TaGeTe4, sheet / GGA-PBEsol / work function Φ 4.45 eV
Rh5Ge3, (100) film, about 14 Å thick / r²SCAN / work function Φ 4.52 eV
In3NSb2(100) surface (I-4m2), thickness t = 6.3 Å / GGA-PBEsol / work function Φ 4.43 eV
La5CoAu2(100) surface (Pbam), thickness t = 9.0 Å / r²SCAN / work function Φ 2.63 eV
VRu2Zn(110) surface (Fm-3m), thickness t = 8.4 Å / SOGGA / work function Φ 4.80 eV
BaFeP(100) surface (P4/nmm), thickness t = 17.1 Å / GGA-PBEsol / work function Φ 2.77 eV
Zr2CoNi(010) surface (P21/m), thickness t = 8.0 Å / DFT-LDA / work function Φ 4.21 eV
ZrNbNiP(010) surface (P21/m), thickness t = 3.6 Å / HSE (remark: doubtful) / work function Φ 3.32 eV
ZrCd3(111) surface (Pm-3m), thickness t = 7.5 Å / GGA-PBEsol / work function Φ 3.83 eV
PdAu2Al6(001) surface (Immm), thickness t = 12.6 Å / r²SCAN / work function Φ 4.57 eV
V2CGe(11-20) surface (R3m), thickness t = 8.8 Å / HSE12s / work function Φ 3.94 eV
Zr6VGa2, film, in (10-10) orientation,, thickness ≈ 13 Å, indices referred to the ordered cell, In substituted for the outermost Ga / r²SCAN / work function Φ 3.85 eV
HfZrSn (P-62m), (10-10) surface, 6.7 Å film / HSE / work function Φ 3.93 eV
Ru2Co2NiAl5 (Amm2), (010) surface, 8.1 Å film / r²SCAN / work function Φ 4.85 eV
Nb5Pd4Au(101) surface (P4/mmm), thickness t = 11.1 Å / GAM / work function Φ 4.09 eV
La2NiGaSi2(010) surface (Imm2), thickness t = 4.2 Å / r²SCAN / work function Φ 2.89 eV